At the transition-state theory on HSE06-D3(BJ)//r2SCAN+rVV10 level, the reaction RuCpEt(CO)2 → Ru(C5H5)Et(CO)* + CO (RuCpEt(CO)2 = dicarbonyl(cyclopentadienyl)(ethyl)ruthenium) on methylated amorphous SiO2 (a model of SiOCH), with 2.8 Si-CH3 and 1.4 OH per nm² (1.45 nm² cell, gas at 10 Pa) (remark: r2SCAN+rVV10 missed its lab check on sticking probabilities; one patch of a glass that a learned potential made; the slab may have a lower form; with estimated vibrations) shows a log10 of the net rate per site in s⁻¹, ignoring competing reactions (150 °C) of -18.5, a log10 of the net rate per site in s⁻¹, ignoring competing reactions (250 °C) of -15.3, a log10 of the net rate per site in s⁻¹, ignoring competing reactions (350 °C) of -13.1 and a log10 of the net rate per site in s⁻¹, ignoring competing reactions (450 °C) of -11.4.
According to LAK on r2SCAN geometries, an O atom (bonded to 3 In and 1 Zn; to 2 In and 2 Zn without the defect; 3.39 Å from the defect) at an O vacancy (charge +2; the missing O was bonded to 1 In, 1 Ga and 2 Zn; nearest metals Zn at 1.8 Å, In at 2.1 Å, Zn at 2.5 Å, Ga at 2.7 Å and Zn at 3.1 Å) in amorphous In-Ga-Zn oxide (In:Ga:Zn = 2:1:3) (remark: such values missed their lab check; a learned potential made the glass; includes a lasting rearrangement of the glass) has a quadrupole coupling C_Q of ¹⁷O of -2.34 MHz.
According to r2SCAN, an In atom (bonded to 5 O and 1 H; to 5 O without the defect; 2.01 Å from the defect) at interstitial H (charge -1; as H on metal; nearest metals In at 2.0 Å, In at 2.0 Å, In at 2.5 Å, In at 3.0 Å and Zn at 3.1 Å) in amorphous multicomponent oxide with In, Ga and Zn cations in a mole ratio of 10:1:1 (remark: not checked against measurements; a learned potential made the glass; usually not the lowest form at this charge; without the cell's charged background, about 0.2 eV higher per unit of positive charge; with the core hole its sign may differ) has an initial-state In 1s binding-energy shift (relative to its element's mean in the defect-free film) of 0.04 eV and an initial-state In 1s binding-energy shift (relative to the same atom without the defect) of -0.07 eV.
According to r2SCAN-D4/SMD//B3LYP-D4 with 12 explicit outer waters, [TiO(H2O)5]²⁺(aq) + NH2OH(aq) ⇌ [Ti(NH2O)(OH)(H2O)4]²⁺(aq) + H2O (ligand, in any protonation state: hydroxylamine) (remark: not checked against measurements, and ωB97M-V/SMD's mean absolute error on binding constants is 1.8 log units) has a log10 of the equilibrium constant at 25 °C of 8.6.
According to r2SCAN, an O vacancy (charge +2) in low-density a-InGaZnO4 (ρ = 5.53 g/cm³) (remark: not checked against measurements; a learned potential made the glass; without the cell's charged background, about 0.2 eV higher per unit of positive charge; with the core hole its sign may differ; some sites include a lasting rearrangement of the glass) has an initial-state O 1s binding-energy shift (averaged over the O within 4 Å of the defect, relative to the same atoms without it, mean over 32 sites) of 0.20 eV, an initial-state O 1s binding-energy shift (averaged over the O within 4 Å of the defect, relative to the same atoms without it, lowest of 32 sites) of -0.04 eV and an initial-state O 1s binding-energy shift (averaged over the O within 4 Å of the defect, relative to the same atoms without it, highest of 32 sites) of 0.57 eV.
According to r2SCAN+rVV10, the reaction Al-O + H2 → Al-H + H-O of one molecule with one Al-O bond in Al2O3 glass (at one 1.83 Å bond picked for a low transition state and for a low product, with the attacked Al bonded to 5 O, and the leaving O to 3 Al at angles of 118° and 148° to the bond) (remark: this method missed its lab check on reaction energies; a learned potential made the glass; other bonds change too; the search is unsure in glasses with a metal; includes a lasting rearrangement of the glass) has a free energy of reaction (each gas at 1 bar, 25 °C) of 0.96 eV, a free energy of reaction (each gas at 1 bar, 400 °C) of 1.47 eV and a free energy of reaction (each gas at 1 bar, 900 °C) of 2.15 eV.
According to r2SCAN, the recoil ejection of F from the surface of initially bare TiN(100), then modified (N replaced by 3 F: 5.6 per nm²) (kick along the outward normal to the F atom, which has 1 F-Ti bond to the surface and lies 0.02 Å below the highest atom, 0.71 nm² cell at 0 K) has a length of its F-Ti bond to the surface (before the kick) of 1.79 Å, a Bader charge of the kicked F (before the kick) of -0.63 e and a mean Bader charge of the Ti bonded to it (before the kick) of 2.07 e.
According to r2SCAN+rVV10, the etch step (*Si)2(*SiH)SiH + HCl(g) → (*Si)2SiHCl + *SiH2 (HCl breaking the Si-Si dimer bond; doped with P; P in place of a subsurface Si, two bonds from the site) on silicon (100) surface in the 2×1 reconstruction with one hydrogen atom at each end of every dimer (1.18 nm² cell) (remark: a state is metallic, and so sensitive to the k-mesh; for very heavy doping, and the dopant's effect is uncertain by about 0.1 eV) has a change in the cell's outward dipole (with the products adsorbed, from the surface before the step) of -0.11 e Å.
At the r2SCAN+rVV10 level, a 4-atom W cluster on monolayer MoS2 (lowest flat-lying form) (remark: the flat form isn't level) shows a shortest W-W distance within the cluster of 2.30 Å, a shortest distance to a surface S atom of 2.22 Å, a net Bader charge on the cluster of 1.68 e, a net Hirshfeld spin moment on the cluster of 0.2 μB and an adhesion energy against the free cluster frozen in this shape (positive if bound) of 4.55 eV.
According to HSE06, Mn_W defect in a free-standing 2H-WSe2 monolayer (remark: a hybrid suits the metal reservoir poorly; a lower bound, as the guest's own compounds aren't counted; not checked against measurements) has a formation energy when neutral (W-rich, with Mn from α-Mn) of 2.01 eV and a formation energy when neutral (Se-rich, with Mn from α-Mn) of 0.07 eV.
At the r2SCAN+rVV10 level, layered hexagonal phase of AlN containing zinc at 25% and titanium at 25% of the cation sites, constrained to stay flat (stress-free, one quasi-random Al24Zn12Ti12N48 cell) shows a mean Bader charge of Al of 2.52 e, a mean Bader charge of Zn of 1.16 e, a mean Bader charge of Ti of 2.05 e and a mean Bader charge of N of -2.06 e.
At the DD-r2SCAN level, F on O's site next to N on O's site in HfO2 (Pca21) (in its lowest form at each charge) (remark: the supercell may bias an open shell's anisotropy; not checked against measurements) shows a lowest principal value of the elastic dipole (positive if it expands the crystal) (charge +1, Fermi level at the valence band top) of 0.3 eV, a middle principal value of the elastic dipole (positive if it expands the crystal) (charge +1, Fermi level at the valence band top) of 3.6 eV and a highest principal value of the elastic dipole (positive if it expands the crystal) (charge +1, Fermi level at the valence band top) of 6.4 eV.
At the PBEsol level, NiAl (Pm-3m, No. 221) (under a constant hydrostatic pressure of 8 GPa, in tension along [100], other stresses relaxed, stress and strain counted from the hydrostatic state) shows a true tensile stress (at 15% tensile strain) of 10.1 GPa, a true tensile stress (at 17.5% tensile strain) of 11.5 GPa, a true tensile stress (at 20% tensile strain) of 12.7 GPa, a true tensile stress (at 22.5% tensile strain) of 14.0 GPa, a true tensile stress (at 25% tensile strain) of 16.2 GPa and a true tensile stress (at 27.5% tensile strain) of 18.8 GPa.
At the LAK + Boltzmann transport with a constant mean free path level, ZrNi4Zn (F-43m, No. 216) (r2SCAN structure) (remark: the same calculation in r2SCAN missed its lab check) shows an ordinary weak-field Hall coefficient at 295 K (negative if electron-like) of 2.61 ×10⁻¹⁰ m³/C.
According to r2SCAN+rVV10, a free-standing wurtzite (P6_3mc) AlN(0001) slab with 6 cation layers (2×2 cell, with 2 × (OH⁻ added on the positive face and H⁺ added on the negative face) per 33 Å² cell) (remark: not checked against measurements) has a spacing between cation layers 1 and 2 (counted from the polarization's positive face) of 2.552 Å, a spacing between cation layers 2 and 3 (counted from the polarization's positive face) of 2.433 Å, a spacing between cation layers 3 and 4 (counted from the polarization's positive face) of 2.442 Å, a spacing between cation layers 4 and 5 (counted from the polarization's positive face) of 2.444 Å and a spacing between cation layers 5 and 6 (counted from the polarization's positive face) of 2.432 Å.
At the rev-vdW-DF2 level, the reaction Si2* → 2 Si* on Si-terminated TaSi2(10-12) (remark: this method missed its lab check; the surface itself rearranges; the saddle has no imaginary mode on a rigid slab) shows an activation barrier from the adsorbed reactant of 0.72 eV.
At the optB88-vdW//rev-vdW-DF2 level, the reaction Al(acac)(CH3)2* → Al(CH3)2* + acac* on Rh(111) (acac: acetylacetonate) (remark: the same calculation in rev-vdW-DF2 missed its lab check) shows an energy of the transition state relative to the gas-phase reactant of -1.01 eV.
At the r2SCAN level, Si3Ge (P-4m2 phase) in which phosphorus substitutes for 1.56% of the germanium (1.9×10²⁰ P atoms per cubic centimeter) (ordered alloy, periodic array of neutral dopants, at the undoped r2SCAN lattice) (remark: the same calculation in HSE06 missed its lab check) shows a change from spin-orbit coupling in the optical effective mass (undoped host with as many electrons in rigid bands) of 0.0 %.
According to harmonic transition-state theory on RPBE//rev-vdW-DF2, the reaction CH2* + O* → CH* + OH* on Ir(111) has a log10 of the forward rate constant in s⁻¹ (200 °C, per site at unit coverages) of 1.2, a log10 of the forward rate constant in s⁻¹ (300 °C, per site at unit coverages) of 3.3, a log10 of the forward rate constant in s⁻¹ (400 °C, per site at unit coverages) of 4.8 and a log10 of the backward rate constant in s⁻¹ (300 °C, per site at unit coverages) of -0.7.
According to LAK on r2SCAN geometries, an O atom (bonded to 4 Zn; 3.16 Å from the defect) at an O vacancy holding one H (charge +1; as H on metal; the missing O was bonded to 1 Ga and 3 Zn; nearest metals Ga at 1.8 Å, Zn at 1.9 Å, Zn at 2.4 Å, Zn at 3.0 Å and Zn at 3.2 Å) in Ga-Zn-O in the amorphous phase (Ga:Zn at. ratio 1:2) (remark: such values missed their lab check; a learned potential made the glass) has a quadrupole coupling C_Q of ¹⁷O of 1.89 MHz.
According to r2SCAN, a Ga atom (with a share of the trapped electrons; neighbours O at 1.84, 1.91 and 1.95 Å; nearest metal In at 2.92 Å; 2.02 Å from the defect) at an O vacancy (charge 0; the missing O was bonded to 1 In and 2 Ga; nearest metals Ga at 2.0 Å, In at 2.1 Å, Ga at 2.3 Å, In at 2.4 Å and In at 3.2 Å) in In-Ga-O in the amorphous phase (In:Ga at. ratio 2:1) (remark: not checked against measurements; a learned potential made the glass; with the core hole its sign may differ) has an initial-state Ga 1s binding-energy shift (relative to its element's mean in the defect-free film) of 0.34 eV and an initial-state Ga 1s binding-energy shift (relative to the same atom without the defect) of 0.29 eV.
At the r2SCAN+rVV10 level, a free-standing (112) film of 10 cation layers cut from anatase (I41/amd) TiO2 (bare) (remark: not checked against measurements) shows an effective coordination number in cation layer 1 (counted from the surface, mean of both faces) of 4.2, an effective coordination number in cation layer 2 (counted from the surface, mean of both faces) of 5.9, an effective coordination number in cation layer 3 (counted from the surface, mean of both faces) of 6.0, an effective coordination number in cation layer 4 (counted from the surface, mean of both faces) of 6.0 and an effective coordination number in cation layer 5 (counted from the surface, mean of both faces) of 6.0.
At the ωB97M-V//ωB97X-D3(BJ) level, the dissociative attachment process e + Hf(O)H → O⁻ + HfH in the gas phase (remark: not checked against measurements) shows a thermochemical threshold energy at 0 K of 6.14 eV.
At the r2SCAN level, copper substituting for molybdenum in MoN (Pnma, No. 62) shows a Bader charge of Cu of 0.73 e, a magnetic moment of Cu of 0.0 μB, a relaxation volume of -1.2 Å³, a shortest Cu-N distance of 2.20 Å and a shortest Cu-Mo distance of 2.74 Å.